First-principles data

Crystal; System; Functional; Remark; Result
Hf(NH3)I4* → HfI4* + NH3* on Hf/N-terminated HfN(100); -; rev-vdW-DF2; this method puts whole depositions too far uphill; energy of reaction with all species adsorbed separately -0.07 eV
MoI4* + SiCl3* → MoI3* + SiCl3I* step on the (110) surface of Mo5Si3 with Si termination; -; r²SCAN+rVV10//rev-vdW-DF2; this method puts whole depositions too far uphill; energy of reaction with all species adsorbed separately -0.62 eV
decomposition of CHCCHCC* to CCCHCC* + H* over Al/Co-terminated CoAl(110) in the presence of preadsorbed atomic iodine (3.3 atoms/nm²); 0.91 nm² cell; rev-vdW-DF2; not checked against measurements; energy of reaction with all species adsorbed separately 0.17 eV
surface reaction HCOOH* → COOH* + H* over Ru(0001) at a Me-amd coverage of 3.1 per nm²; 1.59 nm² cell, Me-amd: N,N'-dimethylacetamidinate; RPBE//rev-vdW-DF2; not checked against measurements; energy of reaction with all species adsorbed separately -0.32 eV
loss of one H atom from adsorbed CHCHNH to the surface, forming CHCHN* and H*, on Al-terminated NiAl(100); -; optB88-vdW//rev-vdW-DF2; not checked against measurements; energy of reaction with all species adsorbed separately -0.30 eV
reaction NiCp2* + H* → Ni(Cp)* + CpH* on Al-terminated Ni2Al3(10-11); -; optB88-vdW//rev-vdW-DF2; this method puts whole depositions too far uphill; energy of reaction with all species adsorbed separately -2.99 eV
reaction CuCl* + Al* → AlCl* + Cu* on Al/Cu-terminated η2-CuAl(001) (axes b < c < a); -; RPBE//rev-vdW-DF2; this method puts whole depositions too far uphill; energy of reaction with all species adsorbed separately 0.37 eV
α-cristobalite SiO2(101) with 4.9 single silanols per nm²; "reaction O-SiHCl2* + O → O-SiCl2* + OH (hydrogen abstraction by a radical; following O-H* + SiHCl3 → O-SiHCl2* + HCl; the grafted Si is bonded to one O of the surface), 1.63 nm² cell"; r²SCAN+rVV10; "not checked against measurements; other bonds change too"; reaction energy with reactants and products at infinite separation -0.69 eV
Ti(0001) with 3.4 Cl/nm² on the terrace; etch step *TiCl2 + *Cl → TiCl3(g) (the Ti is an adatom, and takes Cl from the terrace), 1.19 nm² cell; r²SCAN+rVV10; "not checked against measurements; r2SCAN+rVV10's magnetism here may be an artefact; the open-shell product is less sure"; "overall reaction energy to the desorbed products 4.98 eV; product desorption energy 4.59 eV; energy cost of releasing the gaseous product from its lowest adsorbed form found 4.68 eV"
non-crystalline Zn2SiO4; reaction Si-O + H2 → Si-H + H-O of one molecule with one Si-O bond, at one 1.65 Å bond picked for a low product, with the attacked Si bonded to 4 O, and the leaving O to 1 Si and 2 Zn at angles of 91° and 111° to the bond; PBE0-D3(BJ) on r²SCAN+rVV10 geometries; "the same calculation in r2SCAN+rVV10 missed its lab check on reaction energies; a learned potential made the glass; other bonds change too; the search is unsure in glasses with a metal; reducing the cations instead may be far more favourable"; reaction energy ΔE referenced to the isolated molecule and the bare glass, negative if favorable 0.16 eV
surface reaction PH2_ads → PH_ads + H_ads on CoSi2(110), Co/Si termination; -; rev-vdW-DF2; not checked against measurements; energy of reaction with all species adsorbed separately -0.01 eV
HCOOH* → HCO* + OH* on the Mo(110) surface with 2.3 (EtCp) nm⁻² preadsorbed; 1.75 nm² cell; RPBE//rev-vdW-DF2; not checked against measurements; energy of reaction with all species adsorbed separately -0.77 eV
reaction Zr(MeCp)2(CH3)* → Zr(MeCp)2* + CH3* on Al-terminated D023-ZrAl3(110); -; r²SCAN+rVV10//rev-vdW-DF2; this method puts whole depositions too far uphill; energy of reaction with all species adsorbed separately -0.06 eV
the reaction Al(acac)Cl* → AlCl* + acac* on Al/Ru-terminated RuAl(110); acac: acetylacetonate; r²SCAN+rVV10//rev-vdW-DF2; "this method puts whole depositions too far uphill; the slab's lower magnetic state isn't used"; energy of reaction with all species adsorbed separately 0.72 eV
dissociation of adsorbed O2 into 2 O adatoms on Rh(111) with PF3 preadsorbed at 3.0 nm⁻²; 1.01 nm² cell; rev-vdW-DF2; not checked against measurements; energy of reaction with all species adsorbed separately -2.62 eV
reaction Zr(CH3)2Cp2* → Zr(CH2)(CH3)Cp2* + H* on Si-terminated ZrSi2(021) (axes c < a < b); -; RPBE//rev-vdW-DF2; this method puts whole depositions too far uphill; energy of reaction with all species adsorbed separately -0.64 eV